DFT results

## N2SiSr in #122
r²SCAN results
elastic constant (C11): 316 GPa
elastic constant (C12): 71.3 GPa
elastic constant (C13): 111 GPa
elastic constant (C33): 152 GPa
elastic constant (C44): 98.1 GPa
elastic constant (C66): 59.1 GPa